MoO(OH)Br2(a) → MoO2Br2(a) + H(a) on the Si-terminated (110) face of Mo3Si | rev-vdW-DF2 (remark: this method missed its lab check) | forward activation barrier from the adsorbed reactant: 1.20 eV
the reaction C2H5* → CH3CH* + H* on Ru(10-11) | RPBE//rev-vdW-DF2 | forward activation barrier from the adsorbed reactant: 0.28 eV
the reaction SiH3SiHSiH3* → SiH3SiH* + SiH3* on Si-terminated NiSi2(111) | rev-vdW-DF2 (remark: this method missed its lab check) | forward activation barrier from the adsorbed reactant: 0.50 eV
reaction TaCp(CO)3* → TaCp(CO)2* + CO* on Al-terminated Al3Ta(110) | r2SCAN+rVV10//rev-vdW-DF2 (remark: the same calculation in rev-vdW-DF2 missed its lab check) | forward activation barrier from the adsorbed reactant: 1.31 eV
the reaction Mo(N(CH3)2)4(NH)* → Mo(HN(CH3)2)(N(CH3)2)3N* on Mo/N-terminated β-Mo2N(001) | RPBE//rev-vdW-DF2 | forward activation barrier from the adsorbed reactant: 1.58 eV
scission of CH3NH2* into CH3NH* and H* on the (011) face of IrSi terminated by Si (axes b < a < c) | optB88-vdW//rev-vdW-DF2 (remark: the same calculation in rev-vdW-DF2 missed its lab check) | forward activation barrier from the adsorbed reactant: 0.78 eV | transition-state energy relative to the gas-phase reactant: -0.75 eV
SiF4(a) → SiF3(a) + F(a) on the Si-terminated (111) face of CoSi2 | r2SCAN+rVV10//rev-vdW-DF2 (remark: the same calculation in rev-vdW-DF2 missed its lab check) | forward activation barrier from the adsorbed reactant: 1.09 eV | transition-state energy relative to the gas-phase reactant: 0.85 eV
elementary step NHNH* + * → NHN* + H* on Mo(321) | RPBE//rev-vdW-DF2 | forward activation barrier from the adsorbed reactant: 1.16 eV | transition-state energy relative to the gas-phase reactant: -1.52 eV
elementary step CCO* + * → C2* + O* on W(110) | r2SCAN+rVV10//rev-vdW-DF2 (remark: the same calculation in rev-vdW-DF2 missed its lab check) | forward activation barrier from the adsorbed reactant: 0.64 eV
surface reaction Ta(NH)Cl2(a) → TaNCl2(a) + H(a) on the N termination of ε-TaN(10-11) | r2SCAN+rVV10//rev-vdW-DF2 (remark: the same calculation in rev-vdW-DF2 missed its lab check; the barrier may be far too high, as the path may not begin at the reactant's lowest pose) | forward activation barrier from the adsorbed reactant: 1.18 eV
the reaction CH2CHC* → CHCHC* + H* on Si-terminated ZrSi2(021) (axes c < a < b) | rev-vdW-DF2 (remark: this method missed its lab check) | forward activation barrier from the adsorbed reactant: 0.93 eV
dissociation of adsorbed Mo(CO)4 into adsorbed Mo(CO)3 and CO on the Si-terminated Mo5Si3(110) surface | RPBE//rev-vdW-DF2 | forward activation barrier from the adsorbed reactant: 0.07 eV
the reaction Cu(cod)* → Cu(cyclo[CH2CH2CHCHCH2CHCHCH])* + H* on Al-terminated θ-CuAl2(001), cod: 1,5-cyclooctadiene | rev-vdW-DF2 (remark: this method missed its lab check; the barrier may be too low, as DFT didn't follow the whole path) | forward activation barrier from the adsorbed reactant: 1.26 eV
elementary step CH3C(O)CHCHCHCH* + * → CH2C(O)CHCHCHCH* + H* on Rh(111) | RPBE//rev-vdW-DF2 | forward activation barrier from the adsorbed reactant: 0.61 eV
the reaction CO2* → CO* + O* on Si-terminated tetragonal WSi2(112) | r2SCAN+rVV10//rev-vdW-DF2 (remark: the same calculation in rev-vdW-DF2 missed its lab check) | forward activation barrier from the adsorbed reactant: 0.71 eV | transition-state energy relative to the gas-phase reactant: -0.40 eV
reaction Al(CH3)2(Cp)* → Al(CH3)2* + (Cp)* on Al/Co-terminated CoAl(110) | RPBE//rev-vdW-DF2 (remark: a lower path, on which other bonds change too, may exist; further bonds break past the saddle; the reactant is unbound in this method, so this means little) | forward activation barrier from the adsorbed reactant: 0.18 eV
the reaction Ti(NH2)F3* → Ti(NH2)F2* + F* on N/Ti-terminated TiN(100) | optB88-vdW//rev-vdW-DF2 (remark: the same calculation in rev-vdW-DF2 missed its lab check) | forward activation barrier from the adsorbed reactant: 1.89 eV
decomposition of surface-bound CH4 to surface-bound CH3 and H on Ir(111) with 5.8 coadsorbed I atoms per nm², 1.03 nm² cell | RPBE//rev-vdW-DF2 (remark: the reactant is unbound in this method, so this means little) | forward activation barrier from the adsorbed reactant: 1.32 eV
Si3H8* → SiH3SiH2SiH2* + H* on C49 TiSi2(021) (Si-terminated, a < c < b setting) | rev-vdW-DF2 (remark: this method missed its lab check; an adsorbate has partly split; the barrier may be too low, as DFT didn't follow the whole path) | forward activation barrier from the adsorbed reactant: 0.21 eV
Al(CH3)F2* → AlF2* + CH3* on Al/Ni-terminated NiAl(110) | optB88-vdW//rev-vdW-DF2 (remark: the same calculation in rev-vdW-DF2 missed its lab check) | forward activation barrier from the adsorbed reactant: 0.89 eV | transition-state energy relative to the gas-phase reactant: -0.91 eV
the reaction dmap* → CH3N(CH2)CH2CH(CH3)O* + H* on Ni-terminated δ-Ni2Si(100) (axes b < a < c), dmap: 1-dimethylamino-2-propoxide | optB88-vdW//rev-vdW-DF2 (remark: the same calculation in rev-vdW-DF2 missed its lab check) | forward activation barrier from the adsorbed reactant: 1.12 eV
elementary step C2H4* + * → CH2CH* + H* on Ni(111) | r2SCAN+rVV10//rev-vdW-DF2 (remark: the same calculation in rev-vdW-DF2 missed its lab check) | forward activation barrier from the adsorbed reactant: 0.62 eV | transition-state energy relative to the gas-phase reactant: -0.67 eV
reaction CH3C(CH2)CH2* → tmm* + H* on Si-terminated tetragonal MoSi2(112), tmm: trimethylenemethane | rev-vdW-DF2 (remark: this method missed its lab check) | forward activation barrier from the adsorbed reactant: 0.92 eV
dissociation of adsorbed CHCHCHCHC into adsorbed CCHCHCHC and an adsorbed H atom on Al-terminated γ-TiAl(110) | r2SCAN+rVV10//rev-vdW-DF2 (remark: the same calculation in rev-vdW-DF2 missed its lab check; the slab's lower magnetic state isn't used) | forward activation barrier from the adsorbed reactant: 0.34 eV